DFT results

* NiHf2Ge2PS (space group P-3m1, no. 164): r2SCAN energy of formation -0.8 eV/atom
* CuAlS2 (space group Pna21): r²SCAN+rVV10 bulk modulus 90 GPa; vs experiment: CuAlS2 (chalcopyrite, I-42d): bulk modulus 94 GPa
* SnSrAs (space group P4/nmm, no. 129): PBEsol volume 29 Å³/atom
* TlHo2(AsO4)3 (space group Fddd): HSE06 (remark: 4f levels left out) calculated band gap 4.2 eV
* Mn11Li5O24 (space group C2/m, no. 12): r²SCAN+U calculated least direct gap 1.51 eV
* cubic double perovskite AlSr2SbO6: r2SCAN bulk modulus 177 GPa
* Zn7PdRu8Sb8(311) (space group Fm-3m, no. 225): r²SCAN+rVV10 surface energy 1.7 J/m2
* Cd6Ag8Pd3Ba2 (space group R-3m, no. 166): r2SCAN density 8.79 g/cm³, energy above competing phases 28 meV/atom, cohesive energy 2.67 eV/atom, states at Fermi level 0.39 per eV per atom
* Zr2Sc5B13(100) (space group Pm, no. 6): r2SCAN surface energy 2.5 J/m2
* CaKSF (space group Pnma, no. 62): r2SCAN energy of formation -2.6 eV/atom
* FeBiSr2Sb2O12 (space group P312, no. 149): r2SCAN energy of formation -1.8 eV/atom
* Zn2CaRb2Si2H10 (space group P-1, no. 2): a fit to the RPA's screening (on r²SCAN's bands) inverse range of the screening 1.13 Å⁻¹